Computed values

Q: What does ωB97M-V/C-PCM//B3LYP-D4 give for the aqueous cleavage of the Si-O bond of SiH(OSiH3)2-OSiH3 (a cluster model of hydrogen silsesquioxane) by HF (3 further explicit waters, etchant at 1 mol/L, associative path) (remark: this method missed its lab check)?
A: The Gibbs energy of the reactant complex relative to the separated reactants (25 °C) is 43.0 kJ/mol, the Gibbs energy of the first transition state relative to the separated reactants (Si-F forms and H transfer, 25 °C) is 70.8 kJ/mol, the Gibbs energy of the first intermediate relative to the separated reactants (adduct, 25 °C) is 58.7 kJ/mol, the Gibbs energy of the second intermediate relative to the separated reactants (adduct, 25 °C) is 46.8 kJ/mol, the Gibbs energy of the third transition state relative to the separated reactants (Si-O breaks, 25 °C) is 48.2 kJ/mol and the Gibbs energy of the product complex relative to the separated reactants (25 °C) is 31.7 kJ/mol.

Task: estimate the r²SCAN+rVV10 result for the band of the torsion of OH bonded to Hf (one mode per cell) at the reacting site before the step Hf-O-H* + ZrCl4 → Hf-O-ZrCl3* + HCl (earlier: HfCl4 binds at O-H and loses Cl as HCl, then H2O replaces the grafted group's Cl with OH, releasing HCl (three times)) on α-cristobalite SiO₂(101) with a single-silanol density of 4.9 nm⁻² (1.6 nm² cell) (remark: not checked against measurements; less sure, as it couples to atoms that were held).
Answer: infrared intensity (per cell, field normal to the surface) 23 km/mol

Task: estimate the PBE0-D3(BJ)//ωB97X-D3(BJ) result for the gas-phase dissociation GaH2(NHMe) → GaH(NHMe) + H (remark: not checked against measurements).
Answer: bond dissociation energy at 0 K 3.34 eV

Q: What does HSE06 give for monoclinic (P21/c) HfO₂ where Gd and Sc occupy 3.12% and 3.12% of the cation sites and compensating vacancies occupy 1.56% of the O sites (stress-free, one quasi-random Hf30GdScO63 cell) (remark: not checked against measurements)?
A: The mean optical permittivity is 4.22.

Task: estimate the harmonic transition-state theory on RPBE//rev-vdW-DF2 result for the reaction AlH(hfac)* → Al(hfac)* + H* on Ir(111) (hfac: hexafluoroacetylacetonate) (remark: the barrier may be far too high, as the path may not begin at the reactant's lowest pose).
Answer: log10 of the backward rate constant in s⁻¹ (300 °C, per site at unit coverages) 7.1

Task: estimate the PBE0-D3(BJ)/SMD//B3LYP-D4 result for the formation of SiF₂(GeH₃)₂ and GeH₄ from HF and SiF(GeH₃)₃ in aqueous solution (undissociated molecules at 1 mol/L in pure water, no explicit solvent) (remark: checked against only a few measurements; the continuum hydrates HF too weakly).
Answer: Gibbs energy of reaction at 25 °C -97.6 kJ/mol

Q: What does binary-encounter-Bethe (BEB) theory on Hartree-Fock orbitals with an ωB97M-V threshold give for gaseous PO2H (name: hydridodioxophosphorus) (remark: not checked against measurements)?
A: The peak total electron-impact ionization cross section is 5.34 Å² and the electron energy at the peak of the ionization cross section is 94 eV.

Task: estimate the r2SCAN result for wurtzite AlN containing 16.7 at.% boron relative to total cations ((0001) film at +2% biaxial strain, one quasi-random Al40B8N48 cell, uniform polarization reversal through the layered hexagonal structure).
Answer: spontaneous polarization (half the charge switched along c) 134.7 μC/cm²